DFT results

Compound  Symmetry  Case  Theory  Remark  Fault energy [mJ/m²]
SiC  P6₃mc, No. 186  (0001) double Shockley stacking fault (6,2), 4H structure, Zhdanov numbers read going to the Si-terminated face, 2×10²⁰ conduction electrons per cubic centimetre  PBEsol on r2SCAN geometries  not checked against measurements  -49.3